Computed values

Within r2SCAN+rVV10, Sr$_6$BeTh$_6$F$_{30}$ (02$\bar{2}$1) in R$\bar{3}$, rhombohedral is found to have a surface energy of 0.69 J/m².
Within r2SCAN+rVV10, HfSbTe$_4$ in P2/m, monoclinic is found to have a density of 6.96 g/cm³, an energy above competing phases of 57 meV/atom, a cohesive energy of 3.74 eV/atom and a states at Fermi level of 0.48 per eV per atom.